First-principles data

## Sr<sub>6</sub>Cu<sub>2</sub>AuBi<sub>3</sub> in Immm, fixed Ca<sub>6</sub>Cu<sub>2</sub>AuBi<sub>3</sub> cell
HSE06 results
calculated band-gap energy: 0.2 eV

## CaVZnF<sub>6</sub> in P312, biaxial ε<sub>∥</sub> = +1.2%, (0001) plane
GGA-PBEsol results
min. optical phonon freq. at Γ (imag. as negative): 108.8 cm⁻¹

## molybdic anhydride in P6<sub>3</sub>, biaxial ε<sub>∥</sub> = +1.2%, (10-10) plane
B1WC results
calculated band-gap energy: 3.6 eV
experiment: unstrained MoO3 (α): band gap 3.0 eV (approximate, reported values vary from 2.7 to 3.2 eV)

## MoCuNi<sub>2</sub> in I4/mmm, fixed MoPtNi<sub>2</sub> cell
TM results
magnetization M: 0.2 Bohr magnetons per atom

## CoCu7 in Fm-3m
r²SCAN results
remark: not the ground state; doubtful
bulk elastic modulus: 160 GPa

## Na<sub>2</sub>YBiTe<sub>4</sub> in P2/m
GGA-PBEsol results
θ<sub>D</sub> from elastic constants: 186.5 K

## ordered Cd<sub>0.8</sub>Hg<sub>0.2</sub>S<sub>0.8</sub>Te<sub>0.2</sub> in Imm2, biaxial ε<sub>∥</sub> = +2%, (001) plane
r²SCAN results
atomic volume: 27 Å^3/atom

## Ca2Mg2AsS2Cl in Imm2, on the lattice of Ca2Mg2AsSe2Cl
GGA-PBEsol results
min. optical phonon freq. at Γ (imag. as negative): -104.9 cm⁻¹
average ε<sub>∞</sub>: 6.079
orientationally averaged refractive index in the long-wavelength limit: 2.466

## Pt<sub>3</sub>S<sub>4</sub>TeSe in Cm
rVV10 results
ΔH<sub>f</sub>: -0.4 eV per atom

## ordered Mg<sub>0.4</sub>Zn<sub>0.6</sub>Te in I-4m2
HLE16 results
calculated band-gap energy: 2.4 eV

## ordered GaSb<sub>0.4</sub>As<sub>0.6</sub> in I-4m2
PET-OMat-S (machine-learned potential) results
atomic volume: 26 Å^3/atom

## WTiN in C2/m
LDA results
remark: doubtful: it includes the strain energy of another functional's geometry
ΔH<sub>f</sub>: -1.1 eV per atom

## SnSb<sub>2</sub>Se<sub>2</sub>Te<sub>2</sub> in R3m
r²SCAN+rVV10 results
ΔH<sub>f</sub>: -0.2 eV per atom

## CaPdCu<sub>4</sub> in F-43m
PET-OMAD-S (machine-learned potential) results
min. optical phonon freq. at Γ (imag. as negative): 94.44 cm⁻¹

## ordered Al<sub>0.4</sub>In<sub>0.2</sub>Ga<sub>0.4</sub>As in Cm, biaxially strained by +2.4% in the (010) plane, cell otherwise fixed
GGA-PBEsol results
remark: without LO-TO splitting
maximum zone-center phonon frequency (no LO-TO splitting): 335 cm⁻¹

## ordered Cd<sub>0.5</sub>Hg<sub>0.25</sub>Mg<sub>0.25</sub>S<sub>0.25</sub>Se<sub>0.75</sub> in Pm
GGA-PBEsol results
conduction-band effective mass: 0.07 m_0